{"compound": "SrScAg2", "space_group": "P4/mmm", "method": "r2SCAN", "main component V_zz of the EFG tensor at Sr [×10²¹ V/m²]": -6.80, "η of the EFG at Sr": 0.00, "magnitude of C_Q(Sr) [MHz]": 50.1, "max. NQR freq. (Sr) [MHz]": 8.36, "main component V_zz of the EFG tensor at Sc [×10²¹ V/m²]": 1.63, "η of the EFG at Sc": 0.00}
{"compound": "orthorhombic Al4CuPdY2", "space_group": "Amm2, orthorhombic", "method": "r2SCAN", "main component V_zz of the EFG tensor at Pd [×10²¹ V/m²]": 5.27, "η of the EFG at Pd": 0.06, "magnitude of C_Q(Pd) [MHz]": 84.1, "max. NQR freq. (Pd) [MHz]": 25.2, "main component V_zz of the EFG tensor at Cu [×10²¹ V/m²]": 2.61, "η of the EFG at Cu": 0.35}
{"compound": "orthorhombic AtCaO2Sb", "space_group": "Cmcm, orthorhombic", "method": "r2SCAN", "main component V_zz of the EFG tensor at Ca [×10²¹ V/m²]": 2.32, "η of the EFG at Ca": 0.28, "magnitude of C_Q(Ca) [MHz]": 2.29, "max. NQR freq. (Ca) [MHz]": 0.487, "main component V_zz of the EFG tensor at Sb [×10²¹ V/m²]": -23.0, "η of the EFG at Sb": 0.16}
{"compound": "cubic CaCd3F8", "space_group": "Pm-3m, cubic", "method": "r2SCAN", "main component V_zz of the EFG tensor at Ca [×10²¹ V/m²]": 0.00, "main component V_zz of the EFG tensor at Cd [×10²¹ V/m²]": -0.24, "η of the EFG at Cd": 0.00, "main component V_zz of the EFG tensor at F [×10²¹ V/m²]": -2.20, "η of the EFG at F": 0.00}
{"compound": "Nb3AuC2", "space_group": "P63/mmc", "method": "r2SCAN", "main component V_zz of the EFG tensor at C [×10²¹ V/m²]": 0.47, "η of the EFG at C": 0.00}
{"compound": "rhombohedral Ag4S8ScY3", "space_group": "R-3m, rhombohedral", "method": "r²SCAN+rVV10", "main component V_zz of the EFG tensor at Y [×10²¹ V/m²]": 2.91, "η of the EFG at Y": 0.08, "main component V_zz of the EFG tensor at Sc [×10²¹ V/m²]": 0.66, "η of the EFG at Sc": 0.00, "magnitude of C_Q(Sc) [MHz]": 3.52, "max. NQR freq. (Sc) [MHz]": 0.754}
{"compound": "Sn3TeSeS", "space_group": "P21/m", "method": "r²SCAN+rVV10", "main component V_zz of the EFG tensor at Te [×10²¹ V/m²]": -17.5, "η of the EFG at Te": 0.10, "main component V_zz of the EFG tensor at Se [×10²¹ V/m²]": -5.70, "η of the EFG at Se": 0.09, "main component V_zz of the EFG tensor at S [×10²¹ V/m²]": -2.10, "η of the EFG at S": 0.36}
{"compound": "monoclinic As3Cs3Ru2", "space_group": "P2_1/m, monoclinic", "method": "r²SCAN+rVV10", "main component V_zz of the EFG tensor at Ru [×10²¹ V/m²]": -8.98, "η of the EFG at Ru": 0.50, "magnitude of C_Q(Ru) [MHz]": 99.9, "max. NQR freq. (Ru) [MHz]": 28.7}
{"compound": "trigonal NpRh3Zn2", "space_group": "P-3m1, trigonal", "method": "r2SCAN", "main component V_zz of the EFG tensor at Zn [×10²¹ V/m²]": 0.18, "η of the EFG at Zn": 0.00, "magnitude of C_Q(Zn) [MHz]": 0.533, "max. NQR freq. (Zn) [MHz]": 0.160}
{"compound": "monoclinic SbSe6Zr2", "space_group": "C2/m, monoclinic", "method": "r²SCAN+rVV10", "main component V_zz of the EFG tensor at Zr [×10²¹ V/m²]": -1.59, "η of the EFG at Zr": 0.25, "magnitude of C_Q(Zr) [MHz]": 6.76, "max. NQR freq. (Zr) [MHz]": 2.00, "main component V_zz of the EFG tensor at Sb [×10²¹ V/m²]": 5.35, "η of the EFG at Sb": 0.12}
{"compound": "Fe2(C2O4)(HPO4)2·4H2O", "space_group": "P21/c", "method": "r²SCAN+U+rVV10", "main component V_zz of the EFG tensor at Fe [×10²¹ V/m²]": -1.22, "η of the EFG at Fe": 0.34, "main component V_zz of the EFG tensor at C [×10²¹ V/m²]": 3.72, "η of the EFG at C": 0.36, "main component V_zz of the EFG tensor at P [×10²¹ V/m²]": 2.02, "η of the EFG at P": 0.88}
{"compound": "tetragonal Al4Co5Cr", "space_group": "P4/mmm, tetragonal", "method": "r2SCAN", "main component V_zz of the EFG tensor at Cr [×10²¹ V/m²]": -1.57, "η of the EFG at Cr": 0.00, "magnitude of C_Q(Cr) [MHz]": 5.69, "max. NQR freq. (Cr) [MHz]": 2.84}
{"compound": "BaC2O2N2", "space_group": "R-3c", "method": "r2SCAN", "main component V_zz of the EFG tensor at N [×10²¹ V/m²]": -5.43, "η of the EFG at N": 0.90, "magnitude of C_Q(N) [MHz]": 2.68, "max. NQR freq. (N) [MHz]": 2.61}
{"compound": "monoclinic Au2In3Y2", "space_group": "C2/m, monoclinic", "method": "r2SCAN", "main component V_zz of the EFG tensor at Y [×10²¹ V/m²]": 2.08, "η of the EFG at Y": 0.55}
{"compound": "MgCo6P4", "space_group": "P-6m2", "method": "r2SCAN", "main component V_zz of the EFG tensor at Mg [×10²¹ V/m²]": -0.34, "η of the EFG at Mg": 0.00, "magnitude of C_Q(Mg) [MHz]": 1.62, "max. NQR freq. (Mg) [MHz]": 0.485}
{"compound": "orthorhombic Fe6O15Sr4Y2", "space_group": "Fmm2, orthorhombic", "method": "r²SCAN+U", "main component V_zz of the EFG tensor at Y [×10²¹ V/m²]": -5.43, "η of the EFG at Y": 0.82}
{"compound": "hexagonal MnSc2Si3", "space_group": "P6_3/mmc, hexagonal", "method": "r2SCAN", "main component V_zz of the EFG tensor at Sc [×10²¹ V/m²]": -0.10, "η of the EFG at Sc": 0.00, "magnitude of C_Q(Sc) [MHz]": 0.541, "max. NQR freq. (Sc) [MHz]": 0.116, "main component V_zz of the EFG tensor at Mn [×10²¹ V/m²]": -1.45, "η of the EFG at Mn": 0.00}
{"compound": "rhombohedral C2InZr4", "space_group": "R-3m, rhombohedral", "method": "r2SCAN", "main component V_zz of the EFG tensor at In [×10²¹ V/m²]": -28.0, "η of the EFG at In": 0.00, "magnitude of C_Q(In) [MHz]": 523, "max. NQR freq. (In) [MHz]": 87.1, "main component V_zz of the EFG tensor at C [×10²¹ V/m²]": 0.14, "η of the EFG at C": 0.00}
{"compound": "tetragonal Ge2LaPdRu", "space_group": "I-4m2, tetragonal", "method": "r2SCAN", "main component V_zz of the EFG tensor at Ge [×10²¹ V/m²]": -6.35, "η of the EFG at Ge": 0.92, "magnitude of C_Q(Ge) [MHz]": 30.1, "max. NQR freq. (Ge) [MHz]": 4.66}
{"compound": "tetragonal In4Mg2Nb", "space_group": "I4/mmm, tetragonal", "method": "r2SCAN", "main component V_zz of the EFG tensor at Mg [×10²¹ V/m²]": -1.59, "η of the EFG at Mg": 0.56, "magnitude of C_Q(Mg) [MHz]": 7.65, "max. NQR freq. (Mg) [MHz]": 2.18, "main component V_zz of the EFG tensor at Nb [×10²¹ V/m²]": 1.75, "η of the EFG at Nb": 0.00}
{"compound": "Sr3Y3MgSe8", "space_group": "R-3m", "method": "r²SCAN+rVV10", "main component V_zz of the EFG tensor at Mg [×10²¹ V/m²]": 0.03}
{"compound": "tetragonal Ag2LiS4V", "space_group": "I-42m, tetragonal", "method": "r2SCAN", "main component V_zz of the EFG tensor at Li [×10²¹ V/m²]": 0.097, "η of the EFG at Li": 0.00, "magnitude of C_Q(Li) [MHz]": 0.094, "max. NQR freq. (Li) [MHz]": 0.047, "main component V_zz of the EFG tensor at Ag [×10²¹ V/m²]": -2.66, "η of the EFG at Ag": 0.00}
{"compound": "orthorhombic AsGeRh2", "space_group": "Pmc2_1, orthorhombic", "method": "r2SCAN", "main component V_zz of the EFG tensor at Ge [×10²¹ V/m²]": -8.28, "η of the EFG at Ge": 0.96, "magnitude of C_Q(Ge) [MHz]": 39.3, "max. NQR freq. (Ge) [MHz]": 6.02, "main component V_zz of the EFG tensor at As [×10²¹ V/m²]": -8.33, "η of the EFG at As": 0.90}
{"compound": "tetragonal FeMg6O8Zn", "space_group": "P4/mmm, tetragonal", "method": "r²SCAN+U", "main component V_zz of the EFG tensor at Zn [×10²¹ V/m²]": -0.199, "η of the EFG at Zn": 0.64, "magnitude of C_Q(Zn) [MHz]": 0.588, "max. NQR freq. (Zn) [MHz]": 0.165, "main component V_zz of the EFG tensor at Fe [×10²¹ V/m²]": 19.9, "η of the EFG at Fe": 0.10}